First-principles data

Ba$_2$Au$_3$Ga (Pmm2) / r2SCAN meta-GGA / closest Au–Ga contact distance: 2.60 Å / NN Au–Au separation: 2.85 Å / closest Ba–Au contact distance: 3.39 Å